Computed values

Crystal  Case  Theory  Remark  Result
gas-phase formation of WClF5 and HF from WF6 and HCl by protonolysis  -  ωB97M-V//ωB97X-D3(BJ)  this method missed its lab check on activation energies; part of the path wasn't followed, so the barrier may be higher  enthalpic barrier at 298 K from infinitely separated reactants along the singlet reaction path 106.0 kJ mol⁻¹
gas-phase protolysis Co(acac)2 + HCOOH → Co(HCOO)(acac) + Hacac  Hacac: acetylacetone (enol), acac: acetylacetonate  PBE0-D3(BJ)//ωB97X-D3(BJ)  the same calculation in ωB97M-V missed its lab check on activation energies; the saddle lies below the separated products  Δ‡H at 298 K (quartet path, vs. separated reactants) -9.5 kJ mol⁻¹
the gas-phase reaction Ta(iPr)Cl4 → TaHCl4 + propene  -  ωB97M(2)//PBE0-D3(BJ)  not checked against measurements; the saddle lies below the separated products  single-step barrier height in enthalpy at 298 K 96.8 kJ mol⁻¹
gas-phase reaction Ru(cyclo[CHCHCHCHN])(EtCp) + Si(OH)(NH2)3 → Ru(cyclo[CHCHCHCHN])(OSi(NH2)3) + EtCpH  second reactant: a molecular model of a silanol on nitride; surface modeled: silicon nitride; EtCpH: 1-ethylcyclopentadiene  r²SCAN-D4//ωB97X-D3(BJ)  not checked against measurements; the saddle lies below the separated products; another of the model's groups binds in the highest saddle, which may lie too low; part of the path wasn't followed, so the barrier may be higher  enthalpic barrier at 298 K from infinitely separated reactants along the singlet reaction path 139.6 kJ mol⁻¹
gas-phase reaction Si(NMe2)3(StBu) → Si(NMe2)3(SH) + Me2C=CH2  -  r²SCAN-D4//PBE0-D3(BJ)  not checked against measurements  single-step barrier height in enthalpy at 298 K 189.2 kJ mol⁻¹
gas-phase reaction WF6 + Si(OH)(OSiH3)3 → W(OSi(OSiH3)3)F5 + HF  second reactant: a molecular model of a lone silanol; surface modeled: silica  PBE0-D3(BJ)//ωB97X-D3(BJ)  not checked against measurements  enthalpic barrier at 298 K from infinitely separated reactants along the singlet reaction path 49.8 kJ mol⁻¹
gas-phase reaction WCl6 + NH3 → WCl5(NH2) + HCl  -  r²SCAN-D4//PBE0-D3(BJ)  not checked against measurements; the barrier from the reactants' complex may be much higher  apparent enthalpy barrier of the single step at 298 K, relative to infinitely separated reactants 68.8 kJ mol⁻¹
gas-phase reaction SbH2(OH) → SbH + H2O  -  ωB97M-V//PBE0-D3(BJ)  not checked against measurements; the products need a change of spin  single-step barrier height in enthalpy at 298 K 205.2 kJ mol⁻¹; single-step Gibbs free energy barrier at 298 K and 1 bar 204 kJ mol⁻¹; single-step Gibbs free energy barrier at 500 K and 1 bar 203 kJ mol⁻¹; single-step Gibbs free energy barrier at 700 K and 1 bar 203 kJ mol⁻¹
the gas-phase reaction Si(NMe2)4 + H2O → Si(NMe2)3(OH) + HNMe2  -  PBE0-D3(BJ)  not checked against measurements; the barrier from the reactants' complex may be much higher  apparent enthalpy barrier of the single step at 298 K, relative to infinitely separated reactants 96.3 kJ mol⁻¹; entropy of the transition state relative to the separated reactants at 298 K and 1 bar, single step -163 J/(mol K)
gas-phase reaction AlH2(iPr-amd) → AlH2(CH3) + CH3CH(CH3)NCNCH(CH3)CH3  iPr-amd: N,N'-diisopropylacetamidinate  rev-vdW-DF2//PBE0-D3(BJ)  the same calculation in ωB97M-V missed its lab check on main-group barriers; the saddle lies below the separated products; a bond opens before this saddle, over an unknown barrier  activation enthalpy of an individual reaction step at 298 K 223.4 kJ mol⁻¹
gas-phase reaction Si(OCH3)3(CH2CH2CH3) + HOSiH2OSiH2OH → Si(OCH3)2(CH2CH2CH3)(OSiH2OSiH2OH) + CH3OH  path: proton relay through the neighboring OH; second reactant: a molecular model of a pair of neighbouring silanols; surface modeled: silica  r²SCAN-D4//ωB97X-D3(BJ)  not checked against measurements; the direct proton transfer may be lower  enthalpic barrier at 298 K from infinitely separated reactants along the singlet reaction path 53.7 kJ mol⁻¹
the gas-phase reaction As(OiPr)3 + H2O → As(OH)(OiPr)2 + iPrOH  -  r²SCAN-D4//PBE0-D3(BJ)  not checked against measurements; the barrier from the reactants' complex may be much higher  apparent enthalpy barrier of the single step at 298 K, relative to infinitely separated reactants 80.0 kJ mol⁻¹
the gas-phase reaction Al(CH3)2Cp → Al(cyclo[CCHCHCHCH])(CH3) + CH4  -  rev-vdW-DF2//PBE0-D3(BJ)  the same calculation in ωB97M-V missed its lab check on main-group barriers  activation enthalpy of an individual reaction step at 298 K 251.6 kJ mol⁻¹
the gas-phase reaction ZnH(NEtMe) → ZnH2 + MeN=CHMe  -  ωB97M(2)//PBE0-D3(BJ)  not checked against measurements  single-step barrier height in enthalpy at 298 K 166.5 kJ mol⁻¹
gas-phase reaction SiH2Cl2 → SiHCl + HCl  -  rev-vdW-DF2//PBE0-D3(BJ)  the same calculation in ωB97M-V missed its lab check on main-group barriers; the saddle lies below the separated products  activation enthalpy of an individual reaction step at 298 K 252.3 kJ mol⁻¹
gas-phase reaction In(iPr-amd) + H2O → In(OH) + HiPr-amd  iPr-amd: N,N'-diisopropylacetamidinato  ωB97M-V//PBE0-D3(BJ)  not checked against measurements; the saddle lies below the separated products; the reactants first form a complex; the barrier from the reactants' complex may be much higher  apparent enthalpy barrier of the single step at 298 K, relative to infinitely separated reactants -21.2 kJ mol⁻¹; one-step free-energy barrier at T = 298 K and p = 1 bar, measured from the isolated reactants 30 kJ mol⁻¹; one-step free-energy barrier at T = 500 K and p = 1 bar, measured from the isolated reactants 64 kJ mol⁻¹; one-step free-energy barrier at T = 700 K and p = 1 bar, measured from the isolated reactants 97 kJ mol⁻¹
gas-phase reaction GaMe2Et → GaHMe2 + C2H4  -  r²SCAN-D4//PBE0-D3(BJ)  the same calculation in ωB97M-V missed its lab check  single-step barrier height in enthalpy at 298 K 130.8 kJ mol⁻¹
gas-phase reaction MoO2Br2 + cyclo[NHSiH2NHSiH2] → MoO(cyclo[NSiH2NHSiH2])(OH)Br2  second reactant: a molecular model of a silazane ring of two Si; surface modeled: silicon nitride  PW6B95-D3(BJ)//ωB97X-D3(BJ)  not checked against measurements; a structure keeps a stray imaginary mode  enthalpic barrier at 298 K from infinitely separated reactants along the singlet reaction path 91.5 kJ mol⁻¹
silyl-transfer reaction B(CH3)3 + Si2H6 → CH3B(CH3)SiH3 + SiH3CH3 in the gas phase  -  PW6B95-D3(BJ)//ωB97X-D3(BJ)  not checked against measurements  enthalpic barrier at 298 K from infinitely separated reactants along the singlet reaction path 150.8 kJ mol⁻¹
gas-phase reaction Hf(N(CH3)2)3Cp → HfH(N(CH3)2)2Cp + CH3NCH2  -  PBE0-D3(BJ)  the same calculation in ωB97M-V missed its lab check on main-group barriers  activation enthalpy of an individual reaction step at 298 K 196.6 kJ mol⁻¹; entropy of activation at 298 K and 1 bar for a single step -24 J/(mol K)
gas-phase reaction WOBr4 + NH3 → WOBr3(NH2) + HBr  -  ωB97M(2)//ωB97M-V  not checked against measurements; the program warned about an electronic state; the barrier from the reactants' complex may be much higher  apparent enthalpy barrier of the single step at 298 K, relative to infinitely separated reactants 61.1 kJ mol⁻¹
the gas-phase reaction HfCp2Cl2 + H2O → HfCp2Cl(OH) + HCl  -  r²SCAN-D4//PBE0-D3(BJ)  not checked against measurements; the saddle lies below the separated products; the barrier from the reactants' complex may be much higher  apparent enthalpy barrier of the single step at 298 K, relative to infinitely separated reactants 19.4 kJ mol⁻¹
gas-phase oxidative addition Ru(cymene) + NH3 → RuH(cymene)(NH2)  cymene: p-cymene  PW6B95-D3(BJ)//ωB97X-D3(BJ) (ωB97X-V for some structures)  the same calculation in ωB97M-V missed its lab check on activation energies  transition-state enthalpy relative to the separated reactants at 298 K for the triplet pathway 10.9 kJ mol⁻¹
gas-phase reaction BMe2(nPr) → BHMe2 + propene  -  ωB97M-V  this method missed its lab check  single-step barrier height in enthalpy at 298 K 130.8 kJ mol⁻¹; single-step Gibbs free energy barrier at 298 K and 1 bar 139 kJ mol⁻¹; single-step Gibbs free energy barrier at 500 K and 1 bar 143 kJ mol⁻¹; single-step Gibbs free energy barrier at 700 K and 1 bar 147 kJ mol⁻¹; ΔS‡ (298 K, 1 bar), one step -28 J/(mol K)